Simulation summary

Compound, System, Method, Remark, Result
bare NiAl (110) substrate, "Cl atom (bonded to Mo, and to Al of the surface; Cl-Mo 2.46 Å, Cl-surface Al 2.31 Å; one of 2 alike) of intact adsorbed MoOCl4, θ = 1.08 nm⁻²", r2SCAN ΔSCF on r2SCAN+rVV10 geometries, "its lab check passed, but had no case like this; may be in another magnetic state; at best metastable, as a reacted form is lower", "core-level Cl 2p3/2 binding energy (from the Fermi level, calibrated to one measured line) 198.64 eV"
bare (100)-oriented germanium surface with asymmetric dimers in a primitive (2×2) pattern, "Cl atom (bonded to Hf; one of 3 alike) of intact adsorbed HfCl4, θ = 0.78 nm⁻²", PBEsol ΔSCF on r2SCAN+rVV10 geometries, "its lab check passed, but had no case like this", "core-level Cl 2p3/2 binding energy (from the vacuum level of the adsorbate-free surface, calibrated to one measured line) 203.30 eV"
"O-precovered Ru(0001) (0.25 ML, hcp sites, 2×2)", "Cl atom (bonded to 3 Ru of the surface) of reacted WOCl4 (split into Cl3OW (on O and Ru) and Cl (on Ru)), θ = 0.99 nm⁻²", PBEsol ΔSCF on r2SCAN+rVV10 geometries, "its lab check passed, but had no case like this; other products may be lower", "core-level Cl 2p3/2 binding energy (from the Fermi level, calibrated to one measured line) 198.58 eV"
bare (100)-oriented silicon surface with asymmetric dimers in a primitive (2×2) pattern, "Cl atom (bonded to Si, and to Si of the surface) of intact adsorbed Si2Cl6, θ = 0.85 nm⁻²", HSE06 ΔSCF on r2SCAN+rVV10 geometries, "its lab check passed, but had no case like this; at best metastable, as a reacted form is lower", "core-level Cl 2p3/2 binding energy (from the vacuum level of the adsorbate-free surface, calibrated to one measured line) 205.03 eV"
F-terminated monoclinic HfO2(001) (7.6 bridging F/nm²), "Cl atom (bonded to Hf; one of 2 alike) of intact adsorbed HfCl4, θ = 0.95 nm⁻²", HSE06 ΔSCF on r2SCAN+rVV10 geometries, "its lab check passed, but had no case like this; one of several forms of this termination; the surface is metastable, as it has a lower form", "core-level Cl 2p3/2 binding energy (from the vacuum level of the adsorbate-free surface, calibrated to one measured line) 204.30 eV"
clean Al(111) surface, "Cl atom (in Cl2MoO; bonded to Mo, and to Al of the surface) of the adsorbed product of the step MoO2Cl2 → MoOCl2* + O*, θ = 0.91 nm⁻²", r2SCAN ΔSCF on r2SCAN+rVV10 geometries, "its lab check passed, but had no case like this; the product may have lower forms", "core-level Cl 2p3/2 binding energy (from the Fermi level, calibrated to one measured line) 198.85 eV"
amorphous SiO2 with a surface OH density of 4.1 nm⁻², "Cl atom (in ClHf; bonded to Hf) of the adsorbed product of the step O-H* + (O)2HfCl2* → (O)3HfCl* + HCl (earlier: HfCl4 binds at O-H and loses Cl as HCl, then the grafted group loses Cl as HCl to another O-H), θ = 0.69 nm⁻²", r2SCAN ΔSCF on r2SCAN+rVV10 geometries, "its lab check passed, but had no case like this; one small patch, and a learned potential made the glass; the surface is metastable, as it has a lower form; the product may have lower forms", "core-level Cl 2p3/2 binding energy (from the vacuum level of the adsorbate-free surface, calibrated to one measured line) 205.25 eV"
clean α-Al2O3(0001) surface, "Cl atom (in Cl3Si; bonded to Si, and to Al of the surface) of reacted SiCl4 (split into Cl3Si (on Al and O) and Cl (on Al)), θ = 0.73 nm⁻²", HSE06 ΔSCF on r2SCAN+rVV10 geometries, "its lab check passed, but had no case like this; other products may be lower", "core-level Cl 2p3/2 binding energy (from the vacuum level of the adsorbate-free surface, calibrated to one measured line) 205.85 eV"
bare Cu(111), "Cl atom (in Cl3MoO; bonded to Mo, and to Cu of the surface; one of 2 alike) of the adsorbed product of the step MoOCl4 → MoOCl3* + Cl*, coverage 1.14 per nm²", r2SCAN ΔSCF on r2SCAN+rVV10 geometries, "its lab check passed, but had no case like this; may be in another magnetic state; the product may have lower forms", "core-level Cl 2p3/2 binding energy (from the Fermi level, calibrated to one measured line) 198.26 eV"
bare amorphous InGaZnO4, "Cl atom (in Cl2HSi; bonded to Si) of reacted SiHCl3 (split into Cl2HSi (on O and Zn) and Cl (on Ga)), coverage 0.86 per nm²", PBEsol ΔSCF on r2SCAN+rVV10 geometries, "its lab check passed, but had no case like this; one small patch, and a learned potential made the glass; other products may be lower", "core-level Cl 2p3/2 binding energy (from the vacuum level of the adsorbate-free surface, calibrated to one measured line) 205.75 eV"
hydroxylated m-ZrO2(-111) slab with 4.5 bridge-bonded OH per nm² of surface, "Cl atom (bonded to Mo) of intact adsorbed MoO2Cl2, θ = 0.75 nm⁻²", PBEsol ΔSCF on r2SCAN+rVV10 geometries, "its lab check passed, but had no case like this; a bond of the surface opens", "core-level Cl 2p3/2 binding energy (from the vacuum level of the adsorbate-free surface, calibrated to one measured line) 203.78 eV"
"bare CoSi2(111), ending in a Si-Co-Si trilayer", "Cl atom (bonded to Si and Co of the surface) of reacted TaCl5 (split into Cl3Ta (on Co and Si), Cl (on Si) and Cl (on Co and Si)), coverage 0.91 per nm²", PBEsol ΔSCF on r2SCAN+rVV10 geometries, "its lab check passed, but had no case like this; other products may be lower", "core-level Cl 2p3/2 binding energy (from the Fermi level, calibrated to one measured line) 198.80 eV"